DFT results

bare Ir(111), reaction SiHMe3 → SiMe3* + H* (dissociative adsorption), 1.02 nm² cell by rev-vdW-DF2//r²SCAN+rVV10 (remark: not checked against measurements) => reaction energy (from the separated reactants to the product) -1.57 eV, reaction energy (from the separated reactants to the product, at the best site found) -1.66 eV